1. Mo(OH)Cl4* + H* → MoCl4* + H2O* on Si-terminated Mo5Si3(110): harmonic transition-state theory on optB88-vdW//rev-vdW-DF2 (remark: the same calculation in rev-vdW-DF2 missed its lab check on barriers; the barrier may be far too high, as the path may not begin at the reactant's lowest pose; only an estimate, as no saddle converged; further bonds break past the saddle) base-10 logarithm of the per-site forward rate constant in s⁻¹ at 200 °C and unit coverages -4.0, base-10 logarithm of the per-site forward rate constant in s⁻¹ at 300 °C and unit coverages -0.7, base-10 logarithm of the per-site forward rate constant in s⁻¹ at 400 °C and unit coverages 1.7
2. α-quartz GeO2 (P3121), Hf on Ge's site next to a vacancy of Ge, charge -1, spin 1/2, about C1 symmetry, nucleus: Hf with 6 O at 1.97 to 2.57 Å, part of the defect, 2.57 Å from the atom with the most spin: HSE06 hybrid DFT (remark: the isotropic part lacks core polarization) ¹⁷⁷Hf HFC principal value A_ii (lowest in magnitude) -4.54 MHz, ¹⁷⁷Hf A-tensor eigenvalue of intermediate magnitude -4.71 MHz, ¹⁷⁷Hf A-tensor eigenvalue of largest magnitude -5.29 MHz